Cs₂MgTiSe₄ [Fddd]
functional: PBE
computed band gap: 1.8 eV

Co₂RuPd₂ [I4/mmm]
functional: r2SCAN
computed band gap: 0.0 eV